Calculated properties

| crystal | functional | remark | d-band centre of top-layer W relative to the Fermi level [eV] |
|---|---|---|---|
| pseudomorphic W overlayer on Mo(110) at 1 ML coverage | r2SCAN+rVV10 | the added element's arrangement is assumed | -0.01 |
| pseudomorphic 2 ML W/Ta(110) | r2SCAN+rVV10 | the added element's arrangement is assumed | 0.22 |
| W(110) under 1.5% of biaxial tension | r2SCAN+rVV10 | - | 0.03 |